- HoNiBi in F-43m, (110) surface, 4.5 Å film: r2SCAN EA 3.3 eV
- K2FeRuO6 in R3m: PET-OMat-S (machine-learned potential) V/N 15 A^3/atom